{"formula": "wurtzite cadmium sulfide", "sg": "P63mc", "case": "Pb on the Cd site (Pb_Cd), with the pure elements as reservoirs", "xc": "r2SCAN+rVV10 with HSE06 band edges", "remark": "not checked against measurements", "midgap formation energy [eV]": 1.08, "equilibrium charge state for a mid-gap Fermi level [e]": 0.00}
{"formula": "diamond cubic Si", "sg": "Fd-3m", "case": "S on Si's site, charge +1, spin 1/2, about Td symmetry, nucleus: Si with 4 Si at 2.36 to 2.37 Å, 5.87 Å from the atom with the most spin, mean of 12 alike", "xc": "DD-PBE0 on HSE06 geometries", "Voronoi spin population of the atom [electrons]": 0.006}
{"formula": "wurtzite aluminum nitride", "case": "Ge on the Al site adjacent to a N-site vacancy (Ge_Al–V_N), net spin 1 μB at charge +1 and 0 μB at charge 0", "xc": "hybrid DFT (HSE06)", "mass-weighted lattice relaxation ΔQ between the +1 and 0 charge states [amu^½ Å]": 1.68, "maximum displacement of any atom between the q = +1 and q = 0 geometries [Å]": 0.14}
{"formula": "gas-phase reaction SiH[N(CH3)2]3 + Si2H6 → SiH2[N(CH3)2]2 + CH3N(CH3)SiH2SiH3", "xc": "ωB97X-D3(BJ)", "activation entropy ΔS‡ at 298 K and 1 bar for the singlet pathway from isolated reactants [J/(mol K)]": -194.6, "zero-point energy correction to the activation enthalpy from separated reactants (singlet pathway) [kJ mol⁻¹]": 13.3}
{"formula": "first-order saddle point along the gas-phase oxidative-addition pathway from Rh(CH2CHCH2)(CO) + H2S to RhH(CH2CHCH2)(SH)(CO)", "case": "singlet path", "xc": "ωB97X-D3(BJ)", "abs(ν_imag) [cm^-1]": 588, "q_Hirshfeld (first reactant fragment) [e]": 0.16}
{"formula": "RhH(PF3)4 adsorbed on O-precovered Rh(111) with 7.6 O atoms per nm²", "case": "1.57 nm² cell", "xc": "rev-vdW-DF2", "remark": "an adsorbed state may be short-lived; it may split as it lands; the layer has a lower arrangement that the search missed; the search may have missed a lower arrangement of the layer", "net atoms-in-molecules (AIM) charge of the adsorbate [e]": -0.02, "work function shift upon adsorption [eV]": -0.10, "ω_max of the adsorbate (harmonic) [cm^-1]": 2015}
{"formula": "amorphous gallium-zinc oxide (1:2 Ga:Zn)", "case": "O atom (bonded to 4 Zn; 3.66 Å from the defect) at an O vacancy holding two H (charge +2; as one H on metal and a hydroxyl; the missing O was bonded to 1 Ga and 3 Zn; nearest metals Zn at 1.7 Å, Zn at 2.0 Å, Zn at 2.9 Å, Ga at 3.0 Å and Zn at 3.1 Å)", "xc": "HSE06 on r2SCAN geometries", "remark": "such values missed their lab check; a learned potential made the glass; includes a lasting rearrangement of the glass; the sign means little, as η is near 1", "¹⁷O quadrupolar coupling constant C_Q [MHz]": 2.29}
{"formula": "a-InGaZnO (In:Ga:Zn = 2:1:2)", "case": "O atom (bonded to 3 In and 1 Zn; 3.01 Å from the defect) at an O vacancy with one H 2.9 Å away (charge -1; as H on metal; the missing O was bonded to 2 Ga and 1 Zn; the metals nearest to the vacant site are In at 2.1 Å, In at 2.1 Å, Zn at 2.2 Å, Zn at 3.3 Å and Ga at 3.4 Å)", "xc": "DFT (r2SCAN)", "remark": "not checked against measurements; a learned potential made the glass; it may ionize in a larger cell; metals trap two of the electrons, and in HSE06 such forms are almost never as stable as charge +1; includes a lasting rearrangement of the glass; without the cell's charged background, about 0.2 eV higher per unit of positive charge; with the core hole its sign may differ", "initial-state O 1s core-level shift (CLS) from the mean O binding energy in the defect-free film [eV]": 0.07, "defect-induced initial-state shift in the O 1s binding energy of the same atom [eV]": 0.22}
{"formula": "bare wurtzite ZnO(10-10)", "case": "C atom (in C2H5Zn; bonded to 3 H and C) of the adsorbed product of the step ZnEt2 → ZnEt* + Et*, coverage 0.75 per nm²", "xc": "PBEsol ΔSCF on r2SCAN+rVV10 geometries", "remark": "its lab check passed, but had no case like this; the product may have lower forms", "C 1s binding energy (referenced to the vacuum level of the adsorbate-free surface, calibrated to one measured line) [eV]": 290.01}
{"formula": "IGZO", "sg": "P2/m", "case": "W on the In site adjacent to the O self-interstitial (W_In–O_i), with its cations ordered, on the In site with 6 O neighbours at a mean 2.19 Å, net spin 0 μB at charge +3 and 1 μB at charge +2, in a metastable form at charge +2", "xc": "DD-r2SCAN + one-dimensional multiphonon theory with HSE06 coupling", "remark": "one charge is never the lowest (negative U); from an extrapolated curve; such values missed their lab check badly, and real capture can be far faster", "electron capture cross section by direct multiphonon emission at room temperature for the defect in charge state +3 [cm²]": 3.9e-14}
{"formula": "iridium", "sg": "Fm-3m", "case": "foreign In atom on the (111) crystal face, unreconstructed, with the B step (close-packed, with a triangular microfacet), on the vicinal (332) surface with terraces 12.5 Å wide, one In per 8.1 Å of step, relative to In in place of a top-layer Ir atom in the terrace's middle", "xc": "r2SCAN+rVV10 on rescaled PBEsol geometries", "remark": "not checked against measurements", "site energy for substitution of a step-edge Ir atom [eV]": -0.62, "site energy E_site of an impurity substituting for an outermost-layer Ir atom at the bottom of the step [eV]": 1.37, "site energy E_site as an adatom attached to the step edge (bulk reference for the extra host Ir atom) [eV]": -0.34, "site energy of the solute adsorbed on the terrace, with a bulk reservoir for the extra iridium atom [eV]": 0.42}
{"formula": "homogeneous gas-phase protolytic reaction between Ni(CH2CHCH2)2 and CH3SH producing Ni(CH2CHCH2)(CH3S) and CH3CHCH2", "xc": "ωB97X-D3(BJ)", "298 K reaction entropy at 1 bar [J/(mol K)]": 20.9, "zero-point energy difference (products minus reactants) [kJ mol⁻¹]": 5.4}
{"formula": "layered hexagonal (held flat) ZnO with Be on 8.33% of the cation sites", "case": "clamped to the wurtzite phase's (0001) plane at +3% biaxial strain, one quasi-random Zn44Be4O48 cell", "xc": "r2SCAN+rVV10", "mean Bader charge on Zn atoms [e]": 1.31, "mean Bader charge on Be atoms [e]": 1.76, "mean Bader charge on O atoms [e]": -1.35}
{"formula": "amorphous indium-zinc oxide (1:1 In:Zn)", "case": "In atom (with a share of the trapped electrons; neighbours O at 2.12, 2.23, 2.36 and 2.39 Å; nearest metal Zn at 2.63 Å; 1.79 Å from the defect) at an O vacancy with one H 4.1 Å away (charge -1; as H on metal; the missing O was bonded to 2 In and 2 Zn; the metals nearest to the vacant site are Zn at 1.6 Å, In at 1.8 Å, In at 2.5 Å, In at 3.1 Å and Zn at 3.3 Å)", "xc": "r2SCAN ΔSCF", "remark": "not checked against measurements; a learned potential made the glass; metals trap two of the electrons, and in HSE06 such forms are almost never as stable as charge +1; without the cell's charged background, about 0.2 eV higher per unit of positive charge", "In 3d BE shift vs. mean In BE of the defect-free film [eV]": -0.08}
{"formula": "parallel bilayer of H-WTe2 on PtS2 in AbC BcB stacking", "case": "sites lettered from the bottom, anions in capitals, strained to a common lattice", "xc": "r2SCAN+rVV10", "remark": "not checked against measurements", "theoretical band gap Eg [eV]": 0.54}
{"formula": "a-InGaZnO (In:Ga:Zn = 4:2:3)", "case": "O atom (bonded to 2 In, 1 Ga and 1 Zn; to 1 In, 1 Ga and 1 Zn without the defect; 3.39 Å from the defect) at an O vacancy (charge 0; the missing O was bonded to 1 In, 1 Ga and 1 Zn; nearest metals Ga at 1.7 Å, Zn at 1.9 Å, In at 2.4 Å, Zn at 3.0 Å and Zn at 3.5 Å)", "xc": "DFT (r2SCAN)", "remark": "such values missed their lab check; a learned potential made the glass", "¹⁷O quadrupolar coupling constant C_Q [MHz]": -2.38, "asymmetry ηQ of the quadrupole coupling tensor": 0.72}
{"formula": "hydroxylated anatase TiO2(001), with 4.7 terminal OH per nm²", "case": "Si atom (bonded to 4 Cl, and to O of the surface) of intact adsorbed SiCl4, coverage 0.78 per nm²", "xc": "PBEsol ΔSCF on r2SCAN+rVV10 geometries", "remark": "not checked against measurements; the real surface's full reconstruction is left out", "Si 2p3/2 core-level shift with respect to Si bound to 4 Cl atoms in gaseous SiCl4 [eV]": -1.49}
{"formula": "the reaction iPr-amd* → CH3CH(CH3)NC(CH3)NC(CH3)CH3* + H* on Al/Cu-terminated θ-CuAl2(101)", "case": "iPr-amd: N,N'-diisopropylacetamidinate", "xc": "rev-vdW-DF2", "remark": "this method missed its lab check; the barrier may be too low, as DFT didn't follow the whole path", "transition-state energy relative to the adsorbed reactant [eV]": 1.40}
{"formula": "reaction of adsorbed NiCl2 with adsorbed H to form adsorbed NiCl and adsorbed HCl on the Al-terminated (10-11) facet of Ni2Al3", "xc": "harmonic transition-state theory on rev-vdW-DF2", "remark": "this method missed its lab check on barriers; the saddle is only one stage's, and another may be higher; DFT didn't follow the whole path", "log10 of the site-normalized forward rate constant in s⁻¹ at unit coverages, 200 °C": -8.7, "log10 of the site-normalized forward rate constant in s⁻¹ at unit coverages, 300 °C": -4.8, "log10 of the site-normalized forward rate constant in s⁻¹ at unit coverages, 400 °C": -2.0, "300 °C reverse rate constant per site at unit coverages, log10(k/s⁻¹)": 11.4}
{"formula": "a-InGaZnO (In:Ga:Zn = 10:1:1)", "case": "In atom (neighbours O at 2.06, 2.08, 2.12, 2.15 and 2.49 Å; nearest metal In at 3.17 Å; 3.2 Å from the defect) at interstitial H (charge +1; as a hydroxyl; nearest metals In at 2.5 Å, In at 2.6 Å, In at 2.6 Å, In at 2.7 Å and In at 3.2 Å)", "xc": "HSE06 on r2SCAN geometries", "remark": "such values missed their lab check, which had only other elements; a learned potential made the glass", "¹¹⁵In nuclear quadrupole coupling constant (C_Q) [MHz]": -257, "asymmetry ηQ of the quadrupole coupling tensor": 0.81}
{"formula": "a-Al2O3 (7.2 OH/nm²)", "case": "C atom (bonded to 3 H and C; one of 8 alike) of intact adsorbed Ti(OiPr)4, coverage 0.45 per nm²", "xc": "HSE06 ΔSCF on r2SCAN+rVV10 geometries", "remark": "not checked against measurements; one small patch, and a learned potential made the glass; the surface is metastable, as it has a lower form; a bond of the surface opens", "core-level C 1s binding-energy shift (relative to C bonded to 3 H and C in gaseous Ti(OiPr)4) [eV]": -0.02}
{"formula": "oxygen vacancy (V_O) in the vicinity of the HfO2/GaN(0001) interface", "case": "3.5 Å into the amorphous HfO2 from interface 2, the N face, (000-1), of GaN against HfO2, at a site bonded to 4 Hf", "xc": "HISS", "remark": "one site in one model; a metastable level in HSE06; the same calculation in HSE06 missed its lab check", "ε(+1/0) − E_VBM, GaN [eV]": 3.78}
{"formula": "first transition state in the aqueous cleavage of the Si-O bond of SiF-O at a corner of the cube Si8O12, whose other corners bear H (a cluster model of SiO2) by water (helped by H3PO4)", "case": "3 further explicit waters, etchant at 1 mol/L, associative path; at this point: Si-O forms and H transfer", "xc": "ωB97M-V/SMD//B3LYP-D4", "Si–O(leaving group) Wiberg bond index": 0.66, "IAO charge on the central Si atom [e]": 1.93, "leaving O atom charge (IAO) [e]": -1.01, "Wiberg bond index of the forming Si–O bond": 0.46}
{"formula": "ferroelectric orthorhombic hafnium oxide", "case": "W on the Hf site (W_Hf), net spin 1 μB at charge -3 and 0 μB at charge -4", "xc": "hybrid DFT (HSE06)", "remark": "such energies were too low in their lab check", "vertical optical ionization energy, electron to the conduction band, initial charge state -4 [eV]": 1.84, "vertical emission energy for radiative hole capture at charge state -4 [eV]": 4.25}
{"formula": "reaction MoH2Cp2* → MoH2(Cp)* + (Cp)* on Si-terminated tetragonal MoSi2(112) precovered with 6.1 Cl per nm²", "case": "1.65 nm² cell", "xc": "rev-vdW-DF2", "remark": "this method missed its lab check on clean surfaces' barriers; the surface itself rearranges; the layer rearranges into a higher form than its reference, and a lower one may exist; the search may have missed a lower arrangement of the layer; may include a further rebuilding of the surface; DFT didn't follow the whole path", "apparent activation energy relative to the gas-phase reactant [eV]": 1.84}
{"formula": "monoclinic zirconia", "sg": "P21/c", "case": "Cl on the O site adjacent to Nb on the Zr site (Cl_O–Nb_Zr), charge 0, spin 1, on the O site with 3 Zr at a mean 2.09 Å, about C1 symmetry, nucleus: Cl with 1 Nb at 2.36 Å, 2 Zr at 2.44 to 2.62 Å and 3 O at 2.65 to 2.71 Å, part of the defect, 2.36 Å from the atom with the most spin", "xc": "PBEsol on HSE06 geometries", "remark": "the isotropic part lacks core polarization; in a test radical the isotropic part was over 25% off the all-electron value", "³⁵Cl isotropic hyperfine coupling constant [MHz]": -1.79, "³⁵Cl dipolar hyperfine constant T (A∥ = a_iso + 2T) [MHz]": -1.02}
{"formula": "OH-terminated α-cristobalite SiO2(101) with 4.9 single Si-OH groups per nm²", "case": "band of the C-H stretch of CH bonded to two C and Mg (5 modes per cell) at the reacting site after the step O-SiMe3* + MgCp2 → O-Mg(C5H5)* + Si(C5H5)Me3 (earlier: SiMe3(NMe2) binds at O-H and loses NMe2 as HNMe2), 1.6 nm² cell", "xc": "r2SCAN+rVV10", "remark": "not checked against measurements; the product may have lower forms", "out-of-plane IR intensity per cell [km/mol]": 1.4}
{"formula": "polar orthorhombic Hf0.75Zr0.25O2 (space group 29) with cation-site Ga at 12.5% and compensating O vacancies on 3.12% of the O sublattice", "case": "stress-free, one quasi-random Hf21Zr7Ga4O62 cell, single domain, axis 1 the long one and 3 along the polarization as counted from fluorite", "xc": "DFT (r2SCAN)", "remark": "not checked against measurements; the polar phase is strongly distorted", "piezoelectric tensor element e33 [C/m2]": -1.30, "piezoelectric tensor element e31 [C/m2]": -1.70, "piezoelectric tensor element e32 [C/m2]": -1.40, "piezoelectric tensor element e15 [C/m2]": -0.20, "piezoelectric tensor element e24 [C/m2]": 0.55}
{"formula": "MoF6 adsorbed on bare Ni(111)", "case": "coverage 1.20 per nm², intact", "xc": "rev-vdW-DF2", "shortest adsorbate–surface F–Ni distance [Å]": 2.06}
{"formula": "solid Ga2(C7H13N2)2(Me)4 (C7H13N2 has SMILES CC(C)[N-]C1=NCCC1)", "case": "molecular crystal, space group P21/c, 2 formula units per primitive cell, hypothetical packing copied from the Al analogue", "xc": "rev-vdW-DF2", "remark": "this method missed its lab check on differences between like compounds; melting and decomposition are ignored; this method overstates metal-organics' vapor pressures, on average over tenfold; this functional's sublimation energies depend on the pseudopotentials", "log10 of the vapor pressure in Pa at 25 °C": -0.8}
{"formula": "Cp abstraction from adsorbed AlCpCl2, giving adsorbed AlCl2 and adsorbed Cp, on Al/Rh-terminated RhAl(110)", "xc": "r2SCAN+rVV10//rev-vdW-DF2", "remark": "the same calculation in rev-vdW-DF2 missed its lab check; an adsorbate's ring lies on the surface, and has nearly left its metal", "transition-state energy relative to the adsorbed reactant [eV]": 0.41}
{"formula": "β-Si3N4(0001) with 6.0 NH2/nm² and 6.0 NH/nm²", "case": "band of the symmetric N-H stretch of weakly hydrogen-bonded NH2 bonded to Hf and Si (one mode per cell) at the reacting site before the step N-HfCl2(NH2)* + NH3 → N-HfCl(NH2)2* + HCl (earlier: HfCl4 binds at N-H and loses Cl as HCl, then NH3 replaces the grafted group's Cl with NH2, releasing HCl), 1.5 nm² cell", "xc": "DFT (PBEsol)", "remark": "such values missed their lab check in r2SCAN+rVV10", "harmonic vibrational wavenumber ν̃ [cm^-1]": 3380}